Ge3Si8C [P3m1], Sn substituting for Si (site 5 of 8), 1 in 32; r²SCAN; substitution energy E_sub 0.9 eV
Hf3Ge2 [P4/mbm], Rh substituting for Ge, 1 in 12; r²SCAN; substitution energy E_sub 0.8 eV
PdNi6 [I4/mmm, no. 139], Cd replacing Pd (CdPd), 1 in 5; MACE-MPA-0 (machine-learned potential); substitution energy E_sub 0.2 eV
FeNi5 [Amm2, no. 38], Pt replacing Fe (PtFe), 1 in 6; N12 (remark: doubtful: it includes the strain energy of another functional's geometry); substitution energy E_sub 0.0 eV